Simulation summary

According to r2SCAN, P substituting for Sc at the Σ3 (112)[1-10] symmetric tilt grain boundary in L1_2 Al<sub>3</sub>Sc (on a Sc site at a distance of 1.6 Å from the grain boundary plane, 1 solute atom per 1.64 nm² of boundary) (remark: not checked against measurements; the solute relaxes over 1 Å off that site) has an energy change on moving the solute from a substitutional site in bulk Al<sub>3</sub>Sc to the segregation site of -0.98 eV.